DFT results

| Crystal | Case | Theory | Remark | Result |
|---|---|---|---|---|
| bare Mo(110) | reaction SiH2* → SiH* + H* (further dissociation; following SiH4 → SiH3* + H* and then SiH3* → SiH2* + H*; the grafted Si is bonded to four Mo of the surface), 1.12 nm² cell | rev-vdW-DF2//r²SCAN+rVV10 | not checked against measurements | reaction energy -0.17 eV; reaction energy (to the product, at the best site found) -0.39 eV |
| oxygen vacancy near the a-Al2O3/a-InGa3Zn2O8 interface | 3.1 Å into the amorphous Al2O3 from interface 2, at a site bonded to 3 Al | TASK | one site in one model; shallow levels aren't counted; a lower structure may be missing | stable charge across the gap of amorphous InGa3Zn2O8 2 e |
| OH-terminated amorphous Al2O3 (7.2 OH nm⁻²) | reaction C3H9OSi* + H2 → C3H10OSi + H* at a full inhibitor layer of (dimethylamino)trimethylsilane (bound by SiMe3(NMe2) + H* → SiC3H9* + C2H7N; 2.7 per nm²), 1.11 nm² cell, gas at 10 Pa | transition-state theory on optB88-vdW//r²SCAN+rVV10 | r2SCAN+rVV10 missed its lab check on layers' densities and losses; one patch of a glass that a learned potential made; the slab has a lower form | Arrhenius activation energy of the reaction from the adsorbed state (250 °C) 2.12 eV; log10 of the rate constant of the reaction from the adsorbed state in s⁻¹ (250 °C) -10.2; log10 of the reverse rate constant in s⁻¹ (250 °C) 10.1; log10 of the reaction probability per collision (250 °C) -22.0 |
| clean InP(110) surface | Hf atom (in Cl3Hf; bonded to 3 Cl, and to P of the surface) of the adsorbed product of the step HfCl4 → HfCl3* + Cl*, coverage 0.68 per nm² | r²SCAN on r²SCAN+rVV10 geometries | the product may have lower forms; less sure, as electrons probably drifted into a level that the hole pulls down | Bader charge of Hf (with the core hole, counting its charge) 2.00 e; adsorbate's gain of Bader electrons with the core hole (which overstates the charge transfer) 0.69 |
| wurtzite GaN with Mg on 8.33% of the cation sites and Hf on 8.33% of the cation sites | (0001) film at -2% biaxial strain, one quasi-random Ga40Mg4Hf4N48 cell, single domain | r²SCAN+rVV10 | - | clamped-ion piezoelectric constant e33 -0.92 C/m²; internal-strain part of the piezoelectric constant e33 1.80 C/m²; clamped-ion elastic constant C33 455 GPa |
| clean CoSi2(111) with the surface stacking sequence Si/Co/Si | surface Co atom (bonded to 7 Si, and to In of the adsorbate; 0.5 Å below the adsorbate-free surface's top heavy atom) beside intact adsorbed InCl3, coverage 0.91 per nm² | r²SCAN ΔSCF on r²SCAN+rVV10 geometries | its lab check passed, but had no case like this; its calibration, in a metal, may not carry over; at best metastable, as a reacted form is lower | core-level Co 2p3/2 binding energy (from the Fermi level, calibrated to one measured line) 778.54 eV |
| co-substituted layered hexagonal AlN (no buckling allowed) with Be at a cation fraction of 8.33% and O at an anion fraction of 8.33% | stress-free, one quasi-random Al44Be4N44O4 cell | HSE06 on r²SCAN+rVV10 geometries | this method missed its lab check | calculated band gap (counting any defect levels) 4.75 eV |
| reaction Ru(EtCp)(dmpd)* + O* → Ru(CH3C(CH)CHC(CH2)CH3)(EtCp)* + OH* on Ru(10-15) | dmpd: 2,4-dimethylpentadienyl | harmonic transition-state theory on RPBE//rev-vdW-DF2 | - | log10 of the backward rate constant in s⁻¹ (300 °C, per site at unit coverages) 0.0 |